compound & space group & system & theory & remark & result \\
\hline
CuAu-I ordered InGaAs2 & P-4m2 & vacancy of Ga next to interstitial H, In and Ga in alternate (001) planes (the real alloy is mostly random), charge -2, Cs symmetry, atom: the defect's H, with 1 As as neighbours & r²SCAN & - & on-site force constant (stiffest axis, with all other atoms held) 17.3 eV/Å²; on-site force constant (middle axis, with all other atoms held) 1.17 eV/Å²; on-site force constant (softest axis, with all other atoms held) 0.90 eV/Å²; harmonic zero-point energy with H less that with D 58 meV \\
the aqueous cleavage of the Ti-O bond of Ti(OSiH3)2(OH)-OSiH3 (a cluster model of a silicate of Ti) by HF & - & 3 further explicit waters, etchant at 1 mol/L, a path on which the metal first binds the new group & PBE0-D3(BJ)/SMD//B3LYP-D4 & this method missed its lab check; the change with temperature is unreliable; the metal has fewer neighbors than in many solids, so may react far more easily than its film; the metal may hold too few waters; ωB97M-V's barriers on metals are below measured ones; forms with a further bridge, which can be much lower, were left out & log10 of the Eyring rate per bond in s⁻¹ (80 °C, 1 mol/L of etchant) 5.8 \\